First-principles data

At the r2SCAN meta-GGA level, ZrAgZn<sub>2</sub> (space group Fm-3m) shows a shear modulus G of 43.6 GPa, a Young's modulus of 116 GPa, a Poisson's ratio of 0.33, a density ρ of 8.25 g cm⁻³, a bulk modulus under hydrostatic loading of 115 GPa and a universal anisotropic index of 0.71.

At the HSE06 hybrid DFT level, ordered Hg<sub>0.75</sub>Cd<sub>0.25</sub>Te (space group Pmn2<sub>1</sub>) shows a calculated band-gap energy of 0.38 eV.

According to HSE06 hybrid DFT, Fr<sub>2</sub>PaF<sub>6</sub> (space group P-3m1) has a calculated direct band gap of 3.09 eV.

At the r2SCAN meta-GGA level, Pd<sub>8</sub>Zn<sub>2</sub>Se (space group P4/mmm) shows a g(E<sub>F</sub>) of 0.61 per eV per atom.

At the r2SCAN meta-GGA level, CuPdZr2F11 (space group C2/m) shows a Drude plasma energy ħΩ_p of 0.58 eV, a v<sub>F</sub>,rms of 0.65 ×10⁵ m/s, an interconnect figure of merit ρλ of 100 ×10⁻¹⁶ Ω m², a minimum unscreened plasma frequency of 0.09 eV, a maximum plasma energy ħω_p of 0.81 eV and a best-axis ρλ of 53.8 ×10⁻¹⁶ Ω m².

According to r2SCAN meta-GGA, GdY<sub>2</sub>Rh<sub>2</sub>PdTl<sub>3</sub> (space group Amm2) has a magnetic moment per atom of 0.80 Bohr magnetons per atom.

According to r2SCAN meta-GGA, TiVNi<sub>6</sub> (space group P-6m2) has an enthalpy of formation of -0.32 eV/atom.

At the r2SCAN meta-GGA level, ordered Sn<sub>0.25</sub>Ge<sub>0.5</sub>Si<sub>0.25</sub> (space group I-42d) shows a r2SCAN E<sub>g</sub> w/o SOC of 0.67 eV.

At the r2SCAN meta-GGA level, Rb<sub>2</sub>Ga(IO<sub>3</sub>)<sub>6</sub> (space group R-3) shows an enthalpy of formation of -0.68 eV/atom.

At the r²SCAN+rVV10 level, CsCdRhBr<sub>6</sub> (space group P312) shows an atomic volume of 35.8 Å³/atom.

At the r2SCAN meta-GGA level, Li<sub>6</sub>Eu<sub>2</sub>P<sub>5</sub> (space group I4/mmm) shows an atomic volume of 17.3 Å³/atom.

At the r²SCAN+U level, CuZn<sub>2</sub>WO<sub>6</sub> (space group P1) shows an antiferromagnetic ordering temperature of 8.9 K, a mean-field transition temperature T<sub>MF</sub> of 13 K, a θ<sub>CW</sub> of -5.2 K, a magnon bandwidth of 8.7 meV, a spin-wave velocity v<sub>sw</sub> (maximum) of 4.7 km s⁻¹ and a smallest spin wave velocity of 0.72 km s⁻¹.

According to HSE06 hybrid DFT, Rb<sub>2</sub>ScGaBr<sub>6</sub> (space group R-3) has a calculated direct band gap of 3.35 eV and a calculated band-gap energy (incl. SOC) of 3.33 eV.

At the r2SCAN meta-GGA level, Sr<sub>2</sub>Rh<sub>3</sub>Sb (space group P6<sub>3</sub>/mmc) shows a shortest Rh–Sb distance of 2.75 angstrom and a first-neighbor distance r(Sr–Sr) of 3.07 angstrom.

At the r2SCAN meta-GGA level, VMo<sub>2</sub>C<sub>2</sub> (space group R-3m) shows a calculated band-gap energy of 0.00 eV.

According to r2SCAN meta-GGA, MnFeN<sub>2</sub> (space group R3m) has a second-order elastic constant C<sub>11</sub> of 242 GPa, a second-order elastic constant C<sub>12</sub> of 119 GPa, a second-order elastic constant C<sub>13</sub> of 111 GPa, a second-order elastic constant C<sub>33</sub> of 255 GPa, a second-order elastic constant C<sub>44</sub> of 49.3 GPa and a second-order elastic constant C<sub>14</sub> of -17.3 GPa.